According to MACE-MPA-0 (machine-learned potential), Mo2C (Pbcn) (+0.5% biaxial strain in the (001) plane) has a strain energy per atom of 0.884 meV atom⁻¹ and an average in-plane stress (tensile positive) of 2.307 GPa.
According to DFT (PBE), Y2TaAsO8 (Cm, No. 8) (-3% biaxial strain in the (100) plane) has a strain energy per atom of 20.19 meV atom⁻¹ and an average in-plane stress (tensile positive) of -8.760 GPa.
According to DFT-LDA, rutile (titania) (-1.5% biaxial strain in the (110) plane) has a strain energy per atom of 10.14 meV atom⁻¹ and an average in-plane stress (tensile positive) of -10.55 GPa.
According to PET-MAD-S 1.6 (machine-learned potential), an isolated sheet of HfSn2S4Se2 (-1.2% biaxial strain in its plane) has a strain energy per atom of 3.216 meV atom⁻¹ and an average in-plane stress (tensile positive) of -1.095 N/m.
At the SevenNet-l3i5 (machine-learned potential) level, PtNi3GeSi3 (Pm, No. 6) (+3% uniaxial strain along [100], other dimensions held) shows a strain energy per atom of 7.496 meV atom⁻¹ and a uniaxial stress (tension positive) of 5.778 GPa.
At the rev-vdW-DF2 level, orthorhombic Sb2Se3 (Pnma) (-0.75% biaxial strain in the (100) plane) shows a strain energy per atom of 0.764 meV atom⁻¹ and an average in-plane stress (tensile positive) of -0.566 GPa.
According to PET-OMat-S+D3(BJ) (machine-learned potential), Ta2O5 (Cmmm) (-2.4% uniaxial strain along [001]) has a strain energy per atom of 18.59 meV atom⁻¹ and a uniaxial stress (tension positive) of -17.86 GPa.
According to SevenNet-l3i5 (machine-learned potential), In2GaPAs2 (Cm, No. 8) (-2% biaxial strain in the (001) plane) has a strain energy per atom of 6.570 meV atom⁻¹ and an average in-plane stress (tensile positive) of -1.985 GPa.